Calculated properties

an N vacancy near the interface of SiO2 on Si3N4 (model 2), 1.2 Å into the amorphous Si3N4 from interface 2, at a site bonded to 3 Si, Fermi level at the VBM of amorphous Si3N4, against N2 molecules; HSE06 (remark: one site in one model; not checked against measurements); formation energy (q = 0) 4.69 eV; formation energy (q = -1) 6.07 eV
Cu substituting for Al at the coincidence interface of RuAl(110) with N-terminated TiN(111), solute coverage 1 atom per 1.64 nm², 13:21 coincidence cell, 11.3° rotation, TiN strained 1.7% and -1.2%; PBEsol (remark: the same calculation in r2SCAN missed its lab check; an idealized interface, with no sites tried inside the TiN); Rice-Wang strengthening energy per solute atom (positive = strengthening, negative = embrittling), solute remaining on the TiN surface 0.91 eV
the reaction SiH4* → SiH3* + H* on Si-terminated Mo3Si(110) precovered with 17.7 Si per nm², 1.35 nm² cell; optB88-vdW//rev-vdW-DF2 (remark: the same calculation in rev-vdW-DF2 missed its lab check on clean surfaces' barriers; the saddle has no imaginary mode on a rigid slab; the search may have missed a lower arrangement of the layer; it binds differently on the clean surface); transition-state energy relative to that on the clean surface, both referenced to the gas phase 1.46 eV
thermal ALD of CoSi2 from sequential [Co(Me-amd)2], SiCl4 and H2 pulses, in that order, on mixed Co/Si-terminated CoSi2(110), doses: 10 Pa for 2 s then 100 Pa for 10 s then 100 Pa for 10 s, with 5 s purges, Me-amd: N,N'-dimethylacetamidinate; a mean-field microkinetic model on r2SCAN+rVV10//rev-vdW-DF2 (worse than guessing on published processes) (remark: this model missed its lab check; the model has no sink for the precursor's carbon, so any that stays limits growth; the precursor may be bound too weakly, as this method favours another spin; no growth of CoSi2, with solid Si3N4 favoured; that may be false, as this functional puts deposition too far uphill; not yet steady); net number of Co atoms deposited per unit area per cycle at 200 °C 0.036 atoms/nm²; net number of Si atoms deposited per unit area per cycle at 200 °C 0.036 atoms/nm²
Si-terminated CoSi2(111)/Ti(0001) coincidence interface containing interstitial C, 1 solute per 0.86 nm², 7:12 surface unit cell match, twist angle 10.9°, Ti strain -2.2% and -2.2%; r2SCAN (remark: not checked against measurements; an idealized interface, with no sites tried inside the Ti; the partner has distorted; it's nearly two separate defects in one place; the fracture surfaces are metastable; the host has moments that may be an artifact; the interface was relaxed in a higher electronic state; the conductor would break within itself first); free-surface segregation energy from its most stable form, which pushes one Co off its site into an interstice, in bulk CoSi2 (negative if bound) (solute on the CoSi2 fracture surface) -1.07 eV
bare tetragonal SrTiO3(001), SrO-ended, ordered monolayer of the alcohol C18H38O (R-OH → RO* + H*, R = octadecyl, H* on a surface anion); optB88-vdW on rev-vdW-DF2 geometries (remark: this kind of calculation missed its lab check); surface density that minimises the energy per molecule, of the two values 3.3 and 4.95 3.30 molecules/nm²
the intermediate in the aqueous cleavage of the Sn-O bond of Sn(OH)3-OZn(OH)(H2O)2 (a cluster model of an oxide of In, Ga, Zn or Sn, such as IGZO or ITO) by HF, 3 further explicit waters, etchant at 1 mol/L, a path on which the metal first binds the new group; at this point: with the bond whole and a new group other than water on the metal; B3LYP-D4/C-PCM; interatomic distance r(Sn-O) for the bond to the departing group 2.124 Å; tin–fluorine distance in the new bond 2.047 Å; angle between the newly formed bond and the leaving-group bond 87 degrees
the reaction N2H4* → 2 NH2* on Mo(110) precovered with 2.3 (EtCp) per nm², 1.75 nm² cell; harmonic transition-state theory on optB88-vdW//rev-vdW-DF2 (remark: the same calculation in rev-vdW-DF2 missed its lab check on clean surfaces' barriers); log₁₀ of the forward rate constant kf (s⁻¹) at 200 °C 11.3; log₁₀ of the forward rate constant kf (s⁻¹) at 300 °C 11.6; log₁₀ of the forward rate constant kf (s⁻¹) at 400 °C 11.9; 300 °C reverse rate constant per site at unit coverages, log10(k/s⁻¹) -14.4
gas-phase ligand exchange Ni(acac)2 + SiH(CH3)3 → NiH(acac) + Si(CH3)3(OC(CH3)(CHC(CH3)(O))), acac: acetylacetonate; r2SCAN-D4//ωB97X-D3(BJ) (remark: not checked against measurements; a ground state's spin is unsure); reaction enthalpy ΔHr (298 K) 126.3 kJ mol⁻¹
HfSiO4 [I41/amd], Ni on Hf's site, in its lowest form at each charge; r2SCAN (remark: not checked against measurements); V_rel (q = -2, EF = VBM) 2.3 Å³; relaxation volume in charge state -2 with the Fermi level at the conduction band minimum -5.6 Å³
rock salt MgO, Ti–B defect pair (Ti_{Mg}–B_{Mg}), charge +3, atom: O with 1 Ti at 1.92 Å and 4 Mg at 2.07 to 2.20 Å, 1.9 Å from the defect; r2SCAN ΔSCF (remark: such values missed their lab check); O 1s XPS chemical shift relative to the defect-free host 1.29 eV; O 1s BE shift due to initial-state effects, relative to the perfect lattice 1.84 eV; final-state relaxation contribution to the O 1s BE shift from the perfect-lattice value -0.55 eV
amorphous GaZnO_x (Ga/Zn = 1/5), O atom (bonded to 3 Zn; 3.37 Å from the defect) at interstitial H (charge +1; as a hydroxyl; nearest metals Zn at 2.3 Å, Zn at 2.3 Å, Zn at 2.5 Å, Zn at 2.6 Å and Zn at 2.6 Å); r2SCAN (remark: such values missed their lab check; a learned potential made the glass); C_Q(¹⁷O) 4.44 MHz; EFG asymmetry parameter η 0.40
clean Ge(001)-2×1, band of the rock of CH3 bonded to Si (mixed with the wag of SiH2 bonded to C and Ge; 2 modes per cell) at the reacting site after the step SiH3CH3(g) → SiH2CH3* + H* (at the two atoms of one dimer (bare Ge and bare Ge)), 2.6 nm² cell; r2SCAN+rVV10 (remark: the product may have lower forms); proportion of the band due to the named motion 63 %
α-quartz SiO2 [P3_221], interstitial B atom, spin state with total moment 0 μB for defect charge +3 and 1 μB for defect charge +2; r2SCAN (remark: one charge is never the lowest (negative U); an unsure charge correction; one vibration describes it poorly; from an extrapolated curve; such values missed their lab check); Huang–Rhys factor on the q = +2 potential energy surface, starting from the q = +3 structure 63
Zn migration along the N-terminated Cu(111)/TiN(111) coincidence interface, 4:3 coincidence cell, rotation angle 30°, TiN strained by -2.4% and -2.4%; RPBE (remark: the same calculation in r2SCAN missed its lab check; an idealized interface); Q ∥ [-101] (incl. any defect formation) 0.42 eV; Q ∥ [1-21] (incl. any defect formation) 0.42 eV; minimum activation energy over directions, referenced to bulk diffusion -1.22 eV; lowest grain-boundary diffusion activation energy relative to bulk, including the segregation energy -1.24 eV
wurtzite ZnO with Ca on 25% of the cation sites, (0001) film at 0% biaxial strain, one quasi-random Zn36Ca12O48 cell, lowest unconstrained path found for polarization reversal in 48 formula units; r2SCAN+rVV10; volume per cation site at the transition state 26.03 Å³; c/a ratio at the transition state 1.570; calculated E_gap (at the transition state) 1.86 eV
amorphous InZnO_x (In/Zn = 1/3), O atom (bonded to 1 In and 3 Zn; 3.54 Å from the defect) at an O vacancy holding one H (charge -1; as H on metal; the missing O was bonded to 1 In and 3 Zn; nearest metals In at 1.5 Å, Zn at 1.8 Å, Zn at 1.9 Å, Zn at 2.2 Å and In at 3.3 Å); r2SCAN (remark: not checked against measurements; a learned potential made the glass; it may ionize in a larger cell; metals trap two of the electrons, and in HSE06 such forms are almost never as stable as charge +1; without the cell's charged background, about 0.2 eV higher per unit of positive charge; with the core hole its sign may differ); O 1s XPS binding energy shift (initial-state approximation) referenced to the mean of all O sites in the defect-free film -0.16 eV; O 1s binding energy shift in the initial-state approximation, relative to the same atom without the defect -0.08 eV
fluorinated (-111) face of monoclinic-phase HfO2 carrying 18.3 fluorine atoms per square nanometer, N atom (bonded to 2 C and Sn; one of 2 alike) of intact adsorbed Sn(NMe2)4, areal coverage of 0.76 per square nanometer; HSE06 ΔSCF on r2SCAN+rVV10 geometries (remark: not checked against measurements; the surface is metastable, as it has a lower form; a bond of the surface opens); N 1s XPS peak shift in binding energy, referenced to the N site bonded to 2 C and Sn in the gas-phase TDMASn precursor 2.29 eV
Fe interstitial in carbon-doped oxide (SiCOH) with CH3:Si = 2:3, q = -1, midgap Fermi level, mean over the most stable site in each supercell; DD-PBE0 on r2SCAN geometries (remark: not checked against measurements; the glass is a bond-switching model); solution energy (atomic Fe reference) 2.68 eV
otherwise clean GaP(110), reaction AsH2C(CH3)3(g) + CH3* → AsHC(CH3)3* + CH4(g) (exchange with a surface group; the molecule's H atom bonds to the surface group's C atom, and the rest of the molecule stays on the surface) at a surface Ga atom, a neighbouring P is H-terminated, 1.25 nm² supercell; rev-vdW-DF2//r2SCAN+rVV10 (remark: not checked against measurements); reactant adsorption energy (negative if bound) -0.92 eV; E_rxn (non-interacting reactants to non-interacting products) -0.66 eV; energy of reaction with all products still adsorbed, relative to the isolated reactants -0.87 eV; energy cost of releasing the product molecule from the surface into the gas phase 0.21 eV
amorphous In-Ga-Zn oxide (In:Ga:Zn = 1:3:6), O atom (neighbours Ga at 1.86 Å (which has 5 O), Zn at 1.87 Å (4 O), Zn at 1.91 Å (4 O); 2.98 Å from the defect) at an O vacancy (charge +2; the missing O was bonded to 1 Ga and 3 Zn; nearest metals Zn at 1.7 Å, Ga at 2.3 Å, Ga at 2.6 Å, Zn at 2.8 Å and Zn at 2.8 Å); LAK on r2SCAN geometries (remark: such values missed their lab check; a learned potential made the glass; includes a lasting rearrangement of the glass); C_Q(¹⁷O) 5.04 MHz; EFG asymmetry parameter η 0.49
β-phase Si3N4 (0001) surface with areal densities of 6.0 NH2/nm² and 6.0 NH/nm², band of the N-H stretch of weakly hydrogen-bonded NH bonded to two Si (3 modes per cell) at the reacting site before the step N-H* + HfCl4 → N-HfCl3* + HCl, simulation cell of 1.5 nm²; r2SCAN+rVV10 (remark: such values missed their lab check in r2SCAN+rVV10); intensity-weighted mean harmonic frequency 3394 cm-1; harmonic frequency of the deuterated isotopologue (D replacing H) 2479 cm-1
non-crystalline LaAlO3, reaction Al-O + H2S → Al-SH + H-O of one molecule with one Al-O bond, one representative 1.78 Å bond forming angles of 95°, 100° and 135° at O, with 4 O ligands on the attacked Al and 2 Al and 2 La on the leaving O; r2SCAN on r2SCAN+rVV10 geometries (remark: the same calculation in r2SCAN+rVV10 missed its lab check on reaction energies; a learned potential made the glass; other bonds change too; the search is unsure in glasses with a metal; the molecule falls apart with no barrier; includes a lasting rearrangement of the glass); ΔEr with respect to the isolated gas molecule and the empty glass host (exothermic if < 0) 2.94 eV
alpha-Al2O3 [R-3c], Zn–C defect pair (Zn_{Al}–C_{O}), charge 0, spin 1/2, about C1 symmetry, nucleus: C with 1 O at 1.57 Å and 3 Al at 1.94 to 2.04 Å, part of the defect and with the most spin; DD-PBE0 on HSE06 geometries (remark: this charge is never the stable one); isotropic ¹³C hyperfine coupling constant 69.6 MHz; ¹³C anisotropic hyperfine parameter b (A∥ = a + 2b) 72.0 MHz; atomic spin population (Voronoi partitioning) 0.696 electrons
product complex of the gas-phase protolysis Sc(N(CH3)2)3 + N2H4 → Sc(N(CH3)2)2(NH2NH) + HN(CH3)2, spin multiplicity 1; r2SCAN-D4//ωB97X-D3(BJ) (remark: not checked against measurements); enthalpy relative to the separated reactants at 298 K -158.7 kJ mol⁻¹
beta-Ga2O3 [C2/m], Ca on Ga's site next to a vacancy of Ga, on the Ga site with 4 O neighbours at a mean 1.84 Å and the Ga site with 6 O neighbours at a mean 2.00 Å, net spin 1 μB at charge +1 and 2 μB at charge 0; HISS + one-dimensional multiphonon theory with HSE06 coupling (remark: the same atoms are lower as another defect; the spin is unsure; may be a broken-symmetry spin state; the host also self-traps holes; such values missed their lab check badly, and real capture can be far faster); direct MPE hole capture cross section at 300 K (initial charge 0) 8.1e-16 cm²
cleavage of SiH3Cl* into SiH2Cl* + H* on a tetragonal MoSi2(112) slab terminated by Si and pre-covered by 4.0 N(CH3)2 per nm², A = 1.24 nm²; rev-vdW-DF2 (remark: this method missed its lab check on clean surfaces' barriers); Ea from the adsorbed reactant 0.73 eV; reverse reaction barrier with respect to separately adsorbed products 1.23 eV; ETS relative to the gas-phase reactant 0.42 eV
surface step TiCl4* + H* → TiCl3* + HCl* on Si-terminated C54-TiSi2(111) with 17.6 H per nm² already adsorbed, A = 1.36 nm²; harmonic transition-state theory on optB88-vdW//rev-vdW-DF2 (remark: the same calculation in rev-vdW-DF2 missed its lab check on clean surfaces' barriers; the surface itself rearranges; the layer has a lower arrangement that the search missed; the barrier may be too high, as the path starts above the reactants' lowest state; the layer rearranges into a higher form than its reference, and a lower one may exist; the search may have missed a lower arrangement of the layer; may include a further rebuilding of the surface; may be too fast, as any rise to the separated fragments isn't counted); lg(kf/s⁻¹) at 200 °C, site-normalised, unit coverages -7.9; lg(kf/s⁻¹) at 300 °C, site-normalised, unit coverages -4.2; lg(kf/s⁻¹) at 400 °C, site-normalised, unit coverages -1.6
Ta [Im-3m], Se on Ta's site at the top of the slip by 1/2[1-11] on (110); r2SCAN; Bader charge of Se at the site nearest the fault plane -1.20 e; nearest-neighbour distance of Se at the site closest to the fault plane 2.741 Å; Bader charge of Se far from the fault -1.12 e; shortest bond length of Se in the bulk-like region away from the fault 2.874 Å; relaxation volume Ω_rel in the bulk-like region distant from the fault -1.5 Å³
Mo(110)/w-Al0.67Sc0.33N(0001)/Mo(110) capacitor in short circuit, 8 cation planes thick, ordered alloy with zigzag chains of the rarer cation, bcc Mo strained to fit the film, abrupt single-domain model, with Ru in place of the metal of the electrode's first plane at its top interface; TASK on r2SCAN+rVV10 geometries (remark: not checked against measurements; an electrode reconstructed; such voltages were far off in lab checks, mostly with the wrong sign); built-in bias Vbi (TE minus BE electron barrier, D = 0) 0.28 V
gas-phase dissociative electron attachment e⁻ + BMe3(thf) → BMe2(thf)⁻ (as loosely held pieces) + CH3, thf: tetrahydrofuran; r2SCAN-D4//ωB97X-D3(BJ) (remark: not checked against measurements); 0 K thermochemical threshold energy 4.19 eV
Sn:ZrO2 in the antipolar Pbca phase, 6.25 cation% Sn, 0% biaxial strain relative to the polar phase's (001) plane, lowest-energy orientation for this phase, one Zr30Sn2O64 SQS cell; PBEsol (remark: not checked against measurements); shortest pseudocubic lattice parameter 5.023 Å; intermediate axis length of the pseudocubic unit cell 5.048 Å; maximum pseudocubic lattice parameter 5.263 Å